Simulation summary

pristine Al(110) after an uptake of 4.4 O atoms nm⁻², recoil ejection of AlO from the surface, AlO kicked as a unit along the outward surface normal, shared ligands included, 1 Al-Al, 3 Al-O and 1 O-Al surface bonds, Al 0.94 Å below the topmost atom, 0.90 nm² supercell, T = 0 K, one 11.85 eV recoil trajectory, fragment taken as the kicked atoms with whatever ligands clung to them, less any lost / r2SCAN molecular dynamics / drag-back force on the escaping fragment at 7.54 fs 5.30 eV/Å / drag-back force on the escaping fragment at 16.08 fs 6.25 eV/Å / drag-back force on the escaping fragment at 26.17 fs 5.23 eV/Å / drag-back force on the escaping fragment at 40.06 fs 3.72 eV/Å / drag-back force on the escaping fragment at 62.56 fs -1.56 eV/Å / drag-back force on the escaping fragment at 83.57 fs 2.26 eV/Å
initially bare amorphous HfO2 surface with O replaced by 2 F (7.5 per nm²), recoil ejection of HfF from the surface, outward-normal kick to HfF (6× Hf-F surface bonds, Hf at −1.82 Å relative to the highest atom), 1.19 nm² cell area, 0 K, one trajectory, 8.571 eV recoil, fragment comprising the kicked atoms and ligands that remained bound to them, less any that dissociated / r2SCAN molecular dynamics (remark: may be off, as the trajectory didn't conserve energy well; a learned potential made the glass) / drag-back force on the escaping fragment at 344.33 fs -0.19 eV/Å / drag-back force on the escaping fragment at 425.33 fs 0.39 eV/Å
monolayer of MoS2, then modified (S replaced by 2 O: 2.9 per nm²), recoil ejection of MoO from the surface, MoO launched outward along the surface normal with 9.188 eV, all its atoms at one velocity, 1 Mo-S and 3 Mo-O surface bonds, Mo 1.53 Å below the highest atom, 1.40 nm² cell at 0 K, single run, the outgoing fragment being the kicked atoms with any ligands still hanging on, minus any that broke away / r2SCAN molecular dynamics / drag-back force on the escaping fragment at 148.9 fs 1.30 eV/Å / drag-back force on the escaping fragment at 184.9 fs 0.74 eV/Å / drag-back force on the escaping fragment at 232.89 fs -0.69 eV/Å / drag-back force on the escaping fragment at 274.89 fs 1.19 eV/Å